{"formula": "tetragonal PZT 50/50 (Pb2ZrTiO6)", "sg": "P4/mmm, no. 123", "xc": "DFT-LDA", "energy of formation [eV per atom]": -2.67}
{"formula": "Sr2SiS4", "sg": "Ama2", "xc": "TM", "remark": "doubtful: it includes the strain energy of another functional's geometry", "energy of formation [eV per atom]": -1.70}